compound, case, method, remark, result
clean gold (111) surface, "ordered monolayer of the alkyne C6H10 (R-C≡CH → RCC* + ½ H2, R = butyl), 3.92 molecules/nm², 2 per cell", rev-vdW-DF2, this kind of calculation missed its lab check; such tilts were far too large; without the herringbone reconstruction, mean polar angle of the tail axes w.r.t. the surface normal 64 °
glassy Ga2O3, "O atom (of a hydroxyl; neighbours Ga at 1.86 Å (which has 4 O), Ga at 1.95 Å (5 O); H at 1.009 Å; 1.01 Å from the defect) at an O vacancy holding two H (charge +2; as one H on metal and a hydroxyl; the missing O was bonded to 3 Ga; nearest metals Ga at 1.7 Å, Ga at 2.1 Å, Ga at 2.9 Å, Ga at 3.3 Å and Ga at 3.4 Å)", HSE06 on r2SCAN geometries, such values missed their lab check; a learned potential made the glass, C_Q(¹⁷O) 5.44 MHz; EFG asymmetry parameter η 0.55